Computed values

W/o-Hf0.5Zr0.5O2/W stack in short circuit ((001)-oriented Pca2_1 film, (110)-oriented metal), 8 cation planes thick, ordered alloy, bcc W strained to fit the film, abrupt single-domain model, polarization counted from cubic fluorite, with Sc in place of all the outermost cations and 1/2 O removed for each outermost cation at its top interface, polarized toward the top interface, at the interface that the polarization points away from / r2SCAN+rVV10 (remark: not checked against measurements; the film became distorted at an interface) / areal density of contacts from the film's O to the electrode's W: 18.9 per nm² / shortest length of contacts from the film's O to the electrode's W: 2.08 Å / mean length of contacts from the film's O to the electrode's W: 2.18 Å / areal density of contacts from the film's Zr to the electrode's W: 13.9 per nm² / shortest length of contacts from the film's Zr to the electrode's W: 2.91 Å / mean length of contacts from the film's Zr to the electrode's W: 3.38 Å